According to DFT-r2SCAN, a Si atom occupying an Al lattice site in cubic cobalt monoaluminide (space group P2₁3) (12.5% Si substitution) has a DOS near E_F (about ±0.4 eV) of 0.736 states/eV per atom.

At the PW91 level, As substituting for C (site 2 of 3) in Si4C3Ge (space group Cm) (16.7% As) shows a DOS near E_F (about ±0.4 eV) of 0.117 states/eV per atom.

At the vdW-DF level, a neutral N-site vacancy (next to 6 Mo) in hexagonal ordered W₀.₂₅Mo₀.₇₅N (space group P6̄m2) (periodic cell with 32 atoms) shows a DOS near E_F (about ±0.4 eV) of 0.414 states/eV per atom.

According to DFT-PBEsol, a neutral Si-on-Ti antisite (next to 3 Ge and 7 Si) in monoclinic ordered TiGe₀.₅Si₁.₅ (space group C2) (periodic cell with 36 atoms) has a DOS near E_F (about ±0.4 eV) of 0.395 states/eV per atom.

According to DFT-r2SCAN, a Ga atom occupying a Si lattice site in A15 trichromium silicide (25% Ga substitution) has a DOS near E_F (about ±0.4 eV) of 0.681 states/eV per atom.

At the DFT (LDA) level, a neutral Te vacancy (site 2 of 2) in a sheet of MoTe2 (36-atom cell) shows a DOS near E_F (about ±0.4 eV) of 0.334 states/eV per atom.

According to DFT-PBEsol, a neutral C interstitial defect in orthorhombic ordered Hf₀.₇₅Zr₀.₂₅N (space group Pmmm) (periodic cell with 32 atoms) has a DOS near E_F (about ±0.4 eV) of 0.276 states/eV per atom.

At the DFT (LDA) level, an Al atom occupying a Ga lattice site in cubic Li₂AuGa (space group F4̄3m) (substitution level 1/8) shows a DOS near E_F (about ±0.4 eV) of 0.304 states/eV per atom.

According to DFT-PBEsol, a neutral Mg-site vacancy in orthorhombic MgW (space group Cmmm) (36-atom supercell at -1.5% (001) epitaxial strain) has a DOS near E_F (about ±0.4 eV) of 0.628 states/eV per atom.

At the DFT-r2SCAN level, an In atom occupying a Re lattice site in cubic HgReO₃ (space group Pm3̄m) (substitution level 1/8) shows a DOS near E_F (about ±0.4 eV) of 0.518 states/eV per atom.

According to DFT-r2SCAN, a Sb atom occupying a Mg lattice site (next to 6 Te) in rhombohedral CdMg₄SeTe₄ (space group R3̄m) (6.25% Sb substitution) has a DOS near E_F (about ±0.4 eV) of 0.094 states/eV per atom.

At the DFT-PBE level, a neutral B-site vacancy (site 1 of 3) in hP12-tungsten diboride (periodic cell with 48 atoms) shows a DOS near E_F (about ±0.4 eV) of 0.307 states/eV per atom.

According to DFT-PBE, rhombohedral Ru₄Cu₃Ag (space group R3̄m) has a DOS near E_F (about ±0.4 eV) of 1.124 states/eV per atom.

According to PBE+D3(BJ), trigonal HfNbS₄ (space group P3̄m1) has a DOS near E_F (about ±0.4 eV) of 0.344 states/eV per atom.

According to DFT-PBE, a C atom occupying a N lattice site (next to 6 Ti) in rhombohedral Ti₃Cr₂N₅ (space group R3̄m) (20% C substitution) (remark: not the ground state) has a DOS near E_F (about ±0.4 eV) of 0.434 states/eV per atom, a DOS spin polarization near E_F of 22.06 %, a cell spin magnetic moment of 4.992 μB and a highest spin magnetic moment among all atomic sites of 2.181 μB.

At the GFN1-xTB (tight binding) level, a neutral Si-on-C antisite in hexagonal CSi₅ (space group P6̄m2) (periodic cell with 36 atoms) shows a DOS near E_F (about ±0.4 eV) of 0.134 states/eV per atom.

At the RPBE level, rhombohedral cadmium tin diarsenide (space group R3̄m) shows a DOS near E_F (about ±0.4 eV) of 0.500 states/eV per atom.

At the DFT-PBE level, trigonal TiNb₂MoN₄ (space group P3̄m1) shows a DOS near E_F (about ±0.4 eV) of 0.381 states/eV per atom.

According to DFT-r2SCAN, rhombohedral Ge₄Si₃C (space group R3m) has a DOS near E_F (about ±0.4 eV) of 0.058 states/eV per atom.

At the DFT-PBE level, orthorhombic Ti₂NbVO₈ (space group Immm) shows a DOS near E_F (about ±0.4 eV) of 0.349 states/eV per atom, a DOS spin polarization near E_F of 79.46 %, a highest spin magnetic moment among all atomic sites of 1.553 μB and an enthalpy of mixing ΔH_mix from the Cmmm end members TiVO₄ and TiNbO₄ of -38.79 meV atom⁻¹.

At the rVV10 level, a Hf atom occupying a Sc lattice site in cubic ScTaMo₄ (space group F4̄3m) (substitution level 1/4) shows a DOS near E_F (about ±0.4 eV) of 0.581 states/eV per atom.

According to DFT-PBE, a N atom occupying a B lattice site (site 3 of 3) in orthorhombic NbW₃B₄ (space group Amm2) (substitution level 1/12) has a DOS near E_F (about ±0.4 eV) of 0.368 states/eV per atom.

According to DFT-PBE, a neutral O interstitial defect in C15 CaAl₂ (space group Fd3̄m) (periodic cell with 24 atoms) has a DOS near E_F (about ±0.4 eV) of 0.470 states/eV per atom.

At the SCAN level, a Si atom occupying a P lattice site in orthorhombic ordered NbAs₀.₅P₀.₅ (space group Imm2) (20% Si substitution) (remark: doubtful) shows a DOS near E_F (about ±0.4 eV) of 0.303 states/eV per atom.

According to DFT-PBE, trigonal CoPtNi (space group P3m1) has a DOS near E_F (about ±0.4 eV) of 1.155 states/eV per atom, a DOS spin polarization near E_F of -65.95 % and a highest spin magnetic moment among all atomic sites of 1.833 μB.

At the DFT-r2SCAN level, a neutral O interstitial in MoN (space group P63/mmc) (under -0.8% of biaxial strain in the (0001) plane, 32-atom cell) shows a DOS near E_F (about ±0.4 eV) of 0.385 states/eV per atom.

At the DFT-r2SCAN level, a Si atom occupying a Ge lattice site (4-fold site) in tetragonal LaIrGe₃ (space group I4mm) (16.7% Si substitution) shows a DOS near E_F (about ±0.4 eV) of 0.292 states/eV per atom.

According to LAK, tetragonal Zr₂TiN₃ (space group I4/mmm) has a DOS near E_F (about ±0.4 eV) of 0.384 states/eV per atom.

According to TPSS, TaNbN (space group P31m) has a DOS near E_F (about ±0.4 eV) of 0.387 states/eV per atom.

According to optB88-vdW, a neutral Ti-site vacancy (site 1 of 2) in hexagonal Ti₄HgPbC₂ (space group P6̄m2) (periodic cell with 32 atoms) has a DOS near E_F (about ±0.4 eV) of 0.530 states/eV per atom.

At the BLYP level, rhombohedral Pt₃NiAl₄ (space group R3) (remark: doubtful) shows a DOS near E_F (about ±0.4 eV) of 0.198 states/eV per atom.

According to MS2, orthorhombic CoNiSi₂ (space group Pmm2) has a DOS near E_F (about ±0.4 eV) of 0.255 states/eV per atom, a DOS spin polarization near E_F of -23.48 % and a highest spin magnetic moment among all atomic sites of 0.515 μB.